DFT results

Task: estimate the PBE+D3(BJ) result for the zinc selenide ZnSe₂ (P6₃/mmc).
Answer: energy relative to the pyrite structure 302.1 meV/atom

Q: What does optB88-vdW give for the palladium selenide PdSe₂ (P6₃/mmc) (remark: doubtful: it includes the strain energy of another functional's geometry)?
A: The energy relative to the pyrite structure is 227.6 meV/atom.

Task: estimate the vdW-DF-cx result for the palladium telluride PdTe₂ (P6₃/mmc) (remark: doubtful: it includes the strain energy of another functional's geometry).
Answer: energy relative to the pyrite structure 156.5 meV/atom

Q: What does MACE-MPA-0 (machine-learned potential) give for the platinum arsenide PtAs₂ (P-3m1) (initially C2/m) (remark: doubtful: it includes the strain energy of another functional's geometry)?
A: The energy relative to the pyrite structure is 361.7 meV/atom.

Task: estimate the r²SCAN result for the manganese sulfide MnS₂ (Fd-3m) (remark: doubtful: it includes the strain energy of another functional's geometry).
Answer: energy relative to the pyrite structure -236.5 meV/atom